Computed values

## tetragonal WTiFeO6 (space group P42nm, no. 102)
r2SCAN+U shifted to the HSE06 gap results
refractive index at long wavelengths: 2.53
electronic permittivity: 6.40
refractive index at 589 nm: 2.79
birefringence at long wavelengths: 0.089
birefringence at 589 nm: 0.124
onset of direct absorption at 1 per μm: 1.85 eV

## orthorhombic Au2PtPd5 (space group Pbam, no. 55)
r²SCAN results
mean Bader basin volume (Pd): 14.8 Å³
mean Bader basin volume (Pt): 16.9 Å³
mean Bader basin volume (Au): 16.8 Å³